First-principles data

[PBE+D3(BJ)] InS, sheet, two layers, parallel, S over S: IP = 6.18 eV
[LDA] WSeTe, sheet, bilayer, parallel stacking, Te over Se (remark: doubtful): IP = 5.54 eV
[HSE06@PBE] molybdenum ditelluride (MoTe2), sheet, bilayer, 180° twist, Te on top of Te: IP = 4.97 eV